Crystal	System	Method	Remark	ΔE<sub>B</sub>(Zr 3d5/2) relative to the substrate line [eV]	Zr 3d5/2 initial-state shift vs. the substrate line [eV]	Relaxation contribution to the Zr 3d5/2 chemical shift with respect to the substrate peak [eV]
hydroxylated monoclinic ZrO2(-111), with 4.5 bridging OH per nm²	surface Zr atom (bonded to 6 O, and to Br of the adsorbate; 1.5 Å below the adsorbate-free surface's top heavy atom; one of 2 alike) beside the adsorbed product of the step O-H* + ZrBr4 → O-ZrBr3* + HBr, coverage 0.75 per nm²	r2SCAN ΔSCF on r2SCAN+rVV10 geometries	its lab check passed, but had no case like this; the product may have lower forms; less sure for a transition metal in a compound	-0.19	-0.19	0.00